Computed values

Within HSE06 hybrid DFT, Bi₄Ba₈O₁₇ (space group Cm) is found to have a calculated energy band gap of 1.9 eV.

Within HSE06 hybrid DFT, Ga₂BaTe₄ (space group I422) is found to have a calculated energy band gap of 1.2 eV.

Within HSE06 hybrid DFT, BaRbPS₄ (space group Pnma) is found to have a calculated energy band gap of 3.4 eV.

Within r2SCAN meta-GGA, In₄Sc₂O₉ (space group P3̄c1) is found to have a calculated energy band gap of 3.1 eV.

Sc₂CaO₄ (space group Cmcm) (non-spin-polarized) was studied in r2SCAN meta-GGA, where its calculated energy band gap equals 3.3 eV.

Within r2SCAN+rVV10, strontium vanadate fluorapatite (V₃Sr₅O₁₂F) is found to have a calculated energy band gap of 4.4 eV.

ReZn₃Cd₈Te₁₂ (space group P1) was studied in r2SCAN+rVV10, where its calculated energy band gap equals 0.7 eV.

Within r2SCAN meta-GGA, Ru₂ZrHfH₆ (space group Amm2) is found to have a calculated energy band gap of 0.0 eV.

Within HSE06 hybrid DFT, PbMgF6 (space group R-3) is found to have a calculated energy band gap of 5.4 eV.

Within GGA-PBEsol, Zn₄Ir (space group I4/m) is found to have a calculated energy band gap of 0.0 eV.

FeB12S11O54 (space group P1) was studied in HSE06 hybrid DFT, where its calculated energy band gap equals 3.4 eV.

orthorhombic YF₃ was studied in r2SCAN0, where its calculated energy band gap equals 11.7 eV.

Al₅Pt (space group I4/mcm) was studied in r2SCAN meta-GGA, where its calculated energy band gap equals 0.0 eV.

CdSiN₂ (space group Pna2₁) was studied in HSEsol, where its calculated energy band gap equals 2.9 eV.

Within HSE06 hybrid DFT, Mg3Nb6O11 (space group P-3m1) is found to have a calculated energy band gap of 1.2 eV.

Within HSE06 hybrid DFT, β-Ga₂Se₃ (space group Cc) is found to have a calculated energy band gap of 1.9 eV. Experiment gives it a band gap of 1.98 eV (β, 300 K, electrical).